DFT results

Within r²SCAN, BaPt2P3 in #14 is found to have a root-mean-square displacement of Ba along one axis at 298 K of 0.143 Å, a root-mean-square displacement of Pt along one axis at 298 K of 0.083 Å and a root-mean-square displacement of P along one axis at 298 K of 0.080 Å. LiCu(SO4)F in C2/c was studied in r²SCAN, where its root-mean-square displacement of Li along one axis at 298 K equals 0.158 Å, its root-mean-square displacement of Cu along one axis at 298 K equals 0.099 Å, its root-mean-square displacement of S along one axis at 298 K equals 0.085 Å, its root-mean-square displacement of O along one axis at 298 K equals 0.116 Å and its root-mean-square displacement of F along one axis at 298 K equals 0.111 Å. Within r²SCAN, SrPt5 in #191 is found to have a root-mean-square displacement of Sr along one axis at 298 K of 0.098 Å and a root-mean-square displacement of Pt along one axis at 298 K of 0.074 Å. NaInW2O8 in #13 was studied in r²SCAN, where its root-mean-square displacement of Na along one axis at 298 K equals 0.109 Å, its root-mean-square displacement of In along one axis at 298 K equals 0.074 Å, its root-mean-square displacement of W along one axis at 298 K equals 0.068 Å and its root-mean-square displacement of O along one axis at 298 K equals 0.089 Å. Within r²SCAN, Zn4TeSe2S in I-42m is found to have a root-mean-square displacement of Zn along one axis at 298 K of 0.111 Å, a root-mean-square displacement of Te along one axis at 298 K of 0.095 Å, a root-mean-square displacement of Se along one axis at 298 K of 0.094 Å and a root-mean-square displacement of S along one axis at 298 K of 0.094 Å. Y4FeGa12 in #229 was studied in r²SCAN, where its root-mean-square displacement of Y along one axis at 298 K equals 0.080 Å, its root-mean-square displacement of Fe along one axis at 298 K equals 0.082 Å and its root-mean-square displacement of Ga along one axis at 298 K equals 0.091 Å. YAuSn in #186 was studied in r²SCAN, where its root-mean-square displacement of Y along one axis at 298 K equals 0.084 Å, its root-mean-square displacement of Au along one axis at 298 K equals 0.097 Å and its root-mean-square displacement of Sn along one axis at 298 K equals 0.081 Å. Within r²SCAN, CaAgF4 in #140 is found to have a root-mean-square displacement of Ag along one axis at 298 K of 0.088 Å, a root-mean-square displacement of Ca along one axis at 298 K of 0.086 Å and a root-mean-square displacement of F along one axis at 298 K of 0.109 Å.